Computed values

compound & space group & theory & shear modulus [GPa] & Young's modulus [GPa] & Poisson ratio & density [g/cm³] & hydrostatic bulk modulus [GPa] & universal anisotropy index \\
\hline
La3PdAg2In3 & P-62m & r2SCAN & 24.8 & 66.4 & 0.34 & 7.89 & 67.8 & 0.87 \\